| crystal | space group | case | functional | remark | result |
|---|---|---|---|---|---|
| zinc monoxide | - | phosphorus-on-oxygen substitution (P_{O}), charge -1, no free-carrier scattering, 1e20 defects/cm³, averaged over directions | PBEsol (partly with r²SCAN force constants) + T-matrix and Boltzmann transport | the same calculation in r2SCAN missed its lab check on dopants that give free carriers; the defect's scattering is probably a little low; the change in the bonds probably reaches beyond the atoms calculated | relative lowering of the 300 K lattice thermal conductivity 31 %; increase in thermal resistivity at 300 K 9.7 m K/kW |
| gallium mononitride | - | interstitial hydrogen (H_{i}), charge +1, no free-carrier scattering, 1e20 defects/cm³, averaged over directions | PBEsol (partly with r²SCAN force constants) + T-matrix and Boltzmann transport | the same calculation in r2SCAN missed its lab check on dopants that give free carriers; the defect's scattering is probably a little low; rough, as an atom is too loosely held to be harmonic | relative lowering of the 300 K lattice thermal conductivity 60 %; increase in thermal resistivity at 300 K 6.6 m K/kW |
| aluminium arsenide | - | fluorine-on-arsenic substitution (F_{As}), charge +2, F relaxed off the site, no free-carrier scattering, 1e20 defects/cm³ | r²SCAN + T-matrix and Boltzmann transport | this method missed its lab check on dopants that give free carriers; the defect's scattering is probably a little low | relative lowering of the 300 K lattice thermal conductivity 74 %; increase in thermal resistivity at 300 K 28 m K/kW |
| magnesium monoxide | - | lithium-on-magnesium substitution (Li_{Mg}), charge -1, no free-carrier scattering, 1e20 defects/cm³ | PBEsol (partly with r²SCAN force constants) + T-matrix and Boltzmann transport | the same calculation in r2SCAN missed its lab check on dopants that give free carriers; the defect's scattering is probably a little low | relative lowering of the 300 K lattice thermal conductivity 9.4 %; increase in thermal resistivity at 300 K 1.9 m K/kW |
| elemental silicon | - | tantalum at a substitutional site (Ta_{Si}), charge -1, 2 unpaired electrons, no free-carrier scattering, 1e20 defects/cm³ | r²SCAN + T-matrix and Boltzmann transport | this method missed its lab check on dopants that give free carriers; leaves out scattering by the defect's spin or reorientation | relative lowering of the 300 K lattice thermal conductivity 68 %; increase in thermal resistivity at 300 K 13 m K/kW |
| 3C-carborundum | F-43m, cubic | interstitial gold (Au_{i}), charge +1, no free-carrier scattering, 1e20 defects/cm³ | HSE06 (partly with r²SCAN force constants) + T-matrix and Boltzmann transport | the same calculation in r2SCAN missed its lab check on dopants that give free carriers; the defect's scattering is probably a little low; from a small supercell, whose images affect the defect strongly | relative lowering of the 300 K lattice thermal conductivity 76 %; increase in thermal resistivity at 300 K 5.7 m K/kW |
| c-boron monoarsenide | - | interstitial tantalum (Ta_{i}), charge +1, no free-carrier scattering, 1e20 defects/cm³ | r²SCAN + T-matrix and Boltzmann transport | this method missed its lab check on dopants that give free carriers | relative lowering of the 300 K lattice thermal conductivity 95 %; increase in thermal resistivity at 300 K 15 m K/kW |
| gallium monoarsenide | - | silicon-on-gallium substitution (Si_{Ga}), charge +1, no free-carrier scattering, 1e20 defects/cm³ | HSE06 (partly with r²SCAN force constants) + T-matrix and Boltzmann transport | the same calculation in r2SCAN missed its lab check on dopants that give free carriers; the defect's scattering is probably a little low | relative lowering of the 300 K lattice thermal conductivity 19 %; increase in thermal resistivity at 300 K 4.9 m K/kW |
| α-Al2O3 | R-3c | W on Al's site, charge +3, no free-carrier scattering, 1e20 defects/cm³, averaged over directions | r²SCAN + T-matrix and Boltzmann transport | this method missed its lab check on dopants that give free carriers; the defect's scattering is probably a little low | relative lowering of the 300 K lattice thermal conductivity 40 %; increase in thermal resistivity at 300 K 17 m K/kW |
| zinc-blende boron monophosphide | F-43m, cubic | cobalt-on-boron substitution (Co_{B}), charge +1, 1 unpaired electron, no free-carrier scattering, 1e20 defects/cm³ | PBEsol (partly with r²SCAN force constants) + T-matrix and Boltzmann transport | the same calculation in r2SCAN missed its lab check on dopants that give free carriers; leaves out scattering by the defect's spin or reorientation; rough, as its spin state depends on the k-points | relative lowering of the 300 K lattice thermal conductivity 80 %; increase in thermal resistivity at 300 K 8.1 m K/kW |
| C | Fd-3m | substitutional Er atom, defect charge -1, concentration 1e20 cm⁻³, carrier-phonon scattering not included | r²SCAN + T-matrix and Boltzmann transport | this method missed its lab check on dopants that give free carriers | relative lowering of the 300 K lattice thermal conductivity 85 %; increase in thermal resistivity at 300 K 2.4 m K/kW |
| aluminium nitride | - | chromium-on-aluminum substitution (Cr_{Al}), charge +1, 2 unpaired electrons, no free-carrier scattering, 1e20 defects/cm³, averaged over directions | HSE06 (partly with r²SCAN force constants) + T-matrix and Boltzmann transport | the same calculation in r2SCAN missed its lab check on dopants that give free carriers; the defect's scattering is probably a little low; leaves out scattering by the defect's spin or reorientation | relative lowering of the 300 K lattice thermal conductivity 37 %; increase in thermal resistivity at 300 K 1.8 m K/kW |
| bixbyite diindium trioxide | Ia-3, cubic | rhodium-on-indium substitution (Rh_{In}), S6-symmetric In site, neutral, 1e20 defects/cm³ | r²SCAN + T-matrix and Boltzmann transport | this method missed its lab check | relative lowering of the 300 K lattice thermal conductivity 3.4 %; increase in thermal resistivity at 300 K 2.7 m K/kW |
| B3 aluminum monophosphide | - | tantalum-on-aluminum substitution (Ta_{Al}), neutral, 2 unpaired electrons, 1e20 defects/cm³ | PBEsol (partly with r²SCAN force constants) + T-matrix and Boltzmann transport | the same calculation in r2SCAN missed its lab check; leaves out scattering by the defect's spin or reorientation | relative lowering of the 300 K lattice thermal conductivity 61 %; increase in thermal resistivity at 300 K 19 m K/kW |
| ZnInGaO4 | R3m | Au on Zn's site, ordered model, charge +1, no free-carrier scattering, 1e20 defects/cm³, averaged over directions | PBEsol (partly with r²SCAN force constants) + T-matrix and Boltzmann transport | the same calculation in r2SCAN missed its lab check on dopants that give free carriers; the defect's scattering is probably a little low; the real, disordered material conducts heat much less well; probably a little high, from the phonon mesh | relative lowering of the 300 K lattice thermal conductivity 29 %; increase in thermal resistivity at 300 K 18 m K/kW |
| zinc-blende Ge0.5Si0.5 | - | chromium-on-germanium substitution (Cr_{Ge}), ordered model, neutral, 2 unpaired electrons, 1e20 defects/cm³ | PBEsol (partly with r²SCAN force constants) + T-matrix and Boltzmann transport | the same calculation in r2SCAN missed its lab check; leaves out scattering by the defect's spin or reorientation; from a small supercell, whose images affect the defect strongly; the real, disordered material conducts heat much less well | relative lowering of the 300 K lattice thermal conductivity 56 %; increase in thermal resistivity at 300 K 12 m K/kW |
| beta-gallium sesquioxide | - | oxygen monovacancy (V_O), threefold (two tetrahedral Ga neighbors) O site, charge +2, no free-carrier scattering, 1e20 defects/cm³, averaged over directions | r²SCAN + T-matrix and Boltzmann transport | this method missed its lab check on dopants that give free carriers; the defect's scattering is probably a little low; probably a little high, from the phonon mesh; a lower structure may have been missed; this charge state may not be the stable one | relative lowering of the 300 K lattice thermal conductivity 26 %; increase in thermal resistivity at 300 K 19 m K/kW |
| zinc-blende InAs | - | Er on In's site, neutral, 1e20 defects/cm³ | PBEsol (partly with r²SCAN force constants) + T-matrix and Boltzmann transport | the same calculation in r2SCAN missed its lab check; the host's gap nearly or wholly closes in this functional | relative lowering of the 300 K lattice thermal conductivity 46 %; increase in thermal resistivity at 300 K 41 m K/kW |
| gallium monophosphide | - | carbon-on-phosphorus substitution (C_{P}), charge -1, no free-carrier scattering, 1e20 defects/cm³ | PBEsol (partly with r²SCAN force constants) + T-matrix and Boltzmann transport | the same calculation in r2SCAN missed its lab check on dopants that give free carriers; the defect's scattering is probably a little low | relative lowering of the 300 K lattice thermal conductivity 27 %; increase in thermal resistivity at 300 K 3.8 m K/kW |
| β-trisilicon tetranitride | P63/m, hexagonal | gallium-on-silicon substitution (Ga_{Si}), charge -1, no free-carrier scattering, 1e20 defects/cm³, averaged over directions | PBEsol (partly with r²SCAN force constants) + T-matrix and Boltzmann transport | the same calculation in r2SCAN missed its lab check on dopants that give free carriers; the defect's scattering is probably a little low; this method makes the pure crystal's conductivity far too high; a defect's relative effect may be much too large | relative lowering of the 300 K lattice thermal conductivity 52 % |
| cubic boron nitride | - | antimony-on-boron substitution (Sb_{B}), charge +1, 1 unpaired electron, no free-carrier scattering, 1e20 defects/cm³ | PBEsol (partly with r²SCAN force constants) + T-matrix and Boltzmann transport | the same calculation in r2SCAN missed its lab check on dopants that give free carriers; the defect's scattering is probably a little low; leaves out scattering by the defect's spin or reorientation; from a small supercell, whose images affect the defect strongly | relative lowering of the 300 K lattice thermal conductivity 70 %; increase in thermal resistivity at 300 K 2.7 m K/kW |
| rutile SnO2 | P42/mnm | P on Sn's site, charge +1, no free-carrier scattering, 1e20 defects/cm³, averaged over directions | PBEsol (partly with r²SCAN force constants) + T-matrix and Boltzmann transport | the same calculation in r2SCAN missed its lab check on dopants that give free carriers; the defect's scattering is probably a little low | relative lowering of the 300 K lattice thermal conductivity 23 %; increase in thermal resistivity at 300 K 7.7 m K/kW |
| monoclinic ZrO2 | P21/c | Sn on Zr's site, neutral, 1e20 defects/cm³, averaged over directions | HSE06 (partly with r²SCAN force constants) + T-matrix and Boltzmann transport | the same calculation in r2SCAN missed its lab check; the host's anharmonic force constants fit less well than usual | relative lowering of the 300 K lattice thermal conductivity 8.6 %; increase in thermal resistivity at 300 K 8.5 m K/kW |
| germanium | - | copper at a substitutional site (Cu_{Ge}), charge -3, no free-carrier scattering, 1e20 defects/cm³ | HSE06 (partly with r²SCAN force constants) + T-matrix and Boltzmann transport | the same calculation in r2SCAN missed its lab check on dopants that give free carriers; from a small supercell, whose images affect the defect strongly | relative lowering of the 300 K lattice thermal conductivity 38 %; increase in thermal resistivity at 300 K 9.3 m K/kW |
| indium monophosphide | - | boron-on-phosphorus substitution (B_{P}), charge -2, no free-carrier scattering, 1e20 defects/cm³ | HSE06 (partly with r²SCAN force constants) + T-matrix and Boltzmann transport | the same calculation in r2SCAN missed its lab check on dopants that give free carriers; the defect's scattering is probably a little low | relative lowering of the 300 K lattice thermal conductivity 39 %; increase in thermal resistivity at 300 K 8.8 m K/kW |
| wurtzite beryllium monoxide | P63mc, hexagonal | hydrogen-on-oxygen substitution (H_{O}), charge +1, no free-carrier scattering, 1e20 defects/cm³, averaged over directions | HSE06 (partly with r²SCAN force constants) + T-matrix and Boltzmann transport | the same calculation in r2SCAN missed its lab check on dopants that give free carriers; the defect's scattering is probably a little low | relative lowering of the 300 K lattice thermal conductivity 47 %; increase in thermal resistivity at 300 K 2.3 m K/kW |